Computed values

| compound | theory | remark | reaction energy at infinite separation of the adsorbed species [eV] |
|---|---|---|---|
| C2H6* dissociation to C2H5* + H* at the (321) surface of molybdenum | optB88-vdW//rev-vdW-DF2 | not checked against measurements | -0.85 |
| N2H4* + O* -> NH2NH* + OH* on Ru (10-11) | optB88-vdW//rev-vdW-DF2 | not checked against measurements | -0.26 |